Computed values

Crystal  Case  Functional  Remark  Effective barrier including desorption, defined as the largest rise from any state to a later state [eV]
F-covered monoclinic ZrO2(-111), 18.0 F atoms/nm²  ligand transfer F* + SiCl4 → Cl* + SiFCl3, which hands Cl to a top Zr atom (originally bonded to 5 F and 3 O; already with 1 Cl in place of as many F), simulation cell with a 1.33 nm² cross-section parallel to the surface  ωB97M-V//r²SCAN+rVV10  r2SCAN+rVV10 missed its lab check on barriers; a higher saddle may lie on the way; the product has a lower form; the starting surface has a lower form; the surface is metastable, as it has a lower form  1.69